Calculated properties

Task: estimate the HSE06 result for a complex of chlorine substituting for oxygen and hydrogen at an interstitial site in monoclinic zirconium dioxide (P2₁/c) (charge -1, spin 1/2, on the O site with 3 Zr at a mean 2.09 Å, about C1 symmetry, nucleus: Zr with 6 O at 2.04 to 2.38 Å, 1 H at 2.11 Å and 1 Cl at 2.73 Å, 3.56 Å from the atom with the most spin) (remark: hardly checked against measurements for such a metal; much of the isotropic part may be the PAW potential's error; the isotropic part is numerically unsure by about 3 MHz; the orbital term is left out, and may be large; the isotropic part lacks core polarization).
Answer: principal ⁹¹Zr hyperfine value (smallest in size) 3.30 MHz, principal ⁹¹Zr hyperfine value (middle in size) 4.45 MHz and principal ⁹¹Zr hyperfine value (largest in size) 5.69 MHz

Q: What does HSE06 give for F on O's site next to Y on Hf's site in HfZrO4 (Pc) (polar orthorhombic phase, Hf and Zr in alternate (001) planes, charge +1, spin 1/2, on the O site with 2 Hf and 1 Zr at a mean 2.11 Å, about C1 symmetry, nucleus: Zr with 7 O at 2.05 to 2.24 Å, 2.17 Å from the atom with the most spin) (remark: a lower, rearranged state exists; the isotropic part is numerically unsure by about 3 MHz; the isotropic part lacks core polarization)?
A: The principal ⁹¹Zr hyperfine value (smallest in size) is 10.6 MHz, the principal ⁹¹Zr hyperfine value (middle in size) is 12.0 MHz and the principal ⁹¹Zr hyperfine value (largest in size) is 12.9 MHz.